Computed values

At the LAK level, CoIrPt4 [Cmmm] (remark: doubtful) shows a ΔH_f of -0.11 eV/atom.

At the LDA level, tetragonal Cr-Ni-Pt compound Cr2NiPt5 [I4/mmm, No. 139] (remark: doubtful: it includes the strain energy of another functional's geometry) shows a ΔH_f of -0.15 eV/atom.

According to r2SCAN, tetragonal Mn2Lu2O3Se2 [I4/mmm, No. 139] (remark: not the ground state; doubtful) has a ΔH_f of -2.38 eV/atom.

According to PBEsol, Sr2YScAg4Zn4 [C2/m] has a ΔH_f of -0.29 eV/atom.

At the r2SCAN level, orthorhombic Mg-Zn compound Mg5Zn [Pmma, No. 51] shows a ΔH_f of -0.01 eV/atom.

According to rMS-RPBEl, cubic strontium hafnium iron oxide Sr2HfFeO6 [Fm-3m, No. 225] has a ΔH_f of -2.50 eV/atom.

At the PBEsol level, orthorhombic In2Co2Ir2FeMn [I222, No. 23] shows a ΔH_f of 0.05 eV/atom.

At the PBEsol level, tetragonal Fe-Pt compound Fe3Pt [P4/mmm, No. 123] shows a ΔH_f of -0.05 eV/atom.

According to HSE06, orthorhombic Nb-Fe-Pd compound NbFePd4 [Cmmm, No. 65] (remark: doubtful: it includes the strain energy of another functional's geometry) has a ΔH_f of -0.39 eV/atom.

At the PBEsol level, tetragonal Ni-Rh-Pt compound Ni3RhPt4 [I4/mmm, No. 139] shows a ΔH_f of -0.06 eV/atom.

According to LDA, cubic Ag-Fe-Ir compound AgFeIr2 [Fm-3m, No. 225] (remark: doubtful: it includes the strain energy of another functional's geometry) has a ΔH_f of 0.50 eV/atom.

At the PBEsol level, tetragonal V-Fe-Zn-Cu compound V4Fe4Zn3Cu [I4mm, No. 107] shows a ΔH_f of -0.14 eV/atom.

According to r2SCAN+D3(BJ), orthorhombic AuSi6F5 [Cmcm, No. 63] has a ΔH_f of -1.04 eV/atom.

At the SevenNet-0 (machine-learned potential) level, Nb8Cd [I4/mmm] shows a ΔH_f of 0.09 eV/atom.

At the vdW-DF-C09 level, cubic ordered Cd0.5Hg0.5Se [Fd-3m, No. 227] (remark: doubtful: it includes the strain energy of another functional's geometry) shows a ΔH_f of -0.38 eV/atom.

At the HSE06 level, tetragonal calcium cobalt germanide CaCo2Ge2 [I4/mmm, No. 139] shows a ΔH_f of -0.26 eV/atom.